Task: estimate the LDA result for C5H10N2Te2 in C2/c, monoclinic (remark: doubtful).
Answer: effective mass of electrons 2.38 m0

Q: What does PET-OMat-S (machine-learned potential) give for ScPd5In2 in I4/mmm?
A: The lowest zone-center optical phonon frequency (negative if imaginary) is 90.68 cm-1.

Q: What does SOGGA give for TaZnCd2In3 in C2/m?
A: The DOS within ~0.2 eV of EF is 0.265 states/eV per atom.

Q: What does MACE-MPA-0+D3(BJ) (machine-learned potential) give for HfZr2S6 in P-31m?
A: The single-crystal elastic constant C44 is 7.40 GPa and the Poisson's ratio (Hill) is 0.281.